DFT results

Within DFT (r2SCAN), RbRuTeO$_{6}$ (Imma, orthorhombic) is found to have a net magnetization of 0.0 Bohr magnetons per atom.
UVB$_{4}$ (Pbam, orthorhombic) was studied in DFT (r2SCAN) (remark: the magnetic order is undecided), where its net magnetization equals 0.3 Bohr magnetons per atom.
Within DFT (r2SCAN), MnFePt$_{2}$ (I4/mmm, tetragonal) is found to have a net magnetization of 0.0 Bohr magnetons per atom.
KNa$_{2}$Bi (Fm$\bar{3}$m, cubic) was studied in r²SCAN+rVV10, where its net magnetization equals 0.0 Bohr magnetons per atom.
Within DFT-PBE, SrHfCl$_{6}$ (Fddd, orthorhombic) is found to have a net magnetization of 0.0 Bohr magnetons per atom.
KC$_{2}$N$_{3}$ (Cm, monoclinic) was studied in DFT (r2SCAN), where its net magnetization equals 0.0 Bohr magnetons per atom.
Within DFT (r2SCAN), SrGeOsO6 (P312) is found to have a net magnetization of 0.0 Bohr magnetons per atom.
Ag$_{2}$HgBr$_{4}$ (Cmmm, orthorhombic) was studied in r²SCAN+rVV10, where its net magnetization equals 0.0 Bohr magnetons per atom.